## As1 Ni1 Rh1 (P4/nmm)
DFT (r2SCAN) results
relative energy of the MgAgAs-type (half-Heusler) polymorph: 86 meV atom⁻¹

## RbHgBi (P63/mmc)
r2SCAN+rVV10 results
relative energy of the MgAgAs-type (half-Heusler) polymorph: 186 meV atom⁻¹

## As1 Pd1 Rh1 (P4/nmm)
DFT (r2SCAN) results
relative energy of the MgAgAs-type (half-Heusler) polymorph: 82 meV atom⁻¹

## RbHgSb (P63/mmc), type: half-Heusler
MS2 results
relative energy of the MgAgAs-type (half-Heusler) polymorph: 283 meV atom⁻¹